Calculated properties

Bi4Se3Te3 in Pm was studied in HSE06, where its calculated band gap E_g equals 1.13 eV. V4Al2CO in P-3m1 was studied in SCAN, where its calculated band gap E_g equals 0.00 eV. NbRuMo intermetallic in P3m1 was studied in r2SCAN, where its calculated band gap E_g equals 0.00 eV. Within PBE, YAl2BSb4 in P3m1 is found to have a calculated band gap E_g of 0.00 eV. AgInMo2O8 (silver indium molybdate) in I-4 was studied in r2SCAN, where its calculated band gap E_g equals 1.11 eV. Experiment gives AgInMo2O8 (phase not stated) an optical gap of 2.25 eV (powder, nanostructure, hydrothermal nanosheets, from absorption edge, UV-vis diffuse reflectance). TaPb2CGe2 in P3m1 (P = 1 GPa) was studied in PBEsol, where its calculated band gap E_g equals 0.00 eV. BN (boron nitride) in F-43m (uniaxially strained by +2.4% along [110]) was studied in GW (G₀W₀@PBE), where its calculated band gap E_g equals 5.72 eV. In the lab, unstrained BN (cubic, F-43m) shows a band gap of 6.4 eV. NbVW2 intermetallic in C2/m was studied in PBE, where its calculated band gap E_g equals 0.00 eV.